DFT results

SevenNet-l3i5+D3(BJ) (machine-learned potential) gives a sheet of CuInP2Se6 in P-31c (1 layer) a cleavage energy E$_{cl}$ of 0.36 J m⁻². DFT (LDA) gives C substituting for B in AlB2-type NbB2 in P6/mmm (under +1.2% of biaxial strain in the (0001) plane, 6.25% C) a near-Fermi-level density of states (DOS, window half-width ≈ 0.4 eV) of 0.341 states/eV per atom.